An O atom (in C11H10Co2O5; bonded to C, and to Hf of the surface; one of 2 alike) of the adsorbed product of the step CCTBA → CO* + C11H10Co2O5* (CCTBA dissociates at its Co-C bond) on bare monoclinic HfO2(-111) (coverage 0.76 per nm²) was studied in r2SCAN on r2SCAN+rVV10 geometries (remark: the product may have lower forms), where its Bader charge of O (ground state) equals -1.24 e and its range of the initial-state O 1s shifts over the like atoms (highest less lowest) equals 0.10 eV.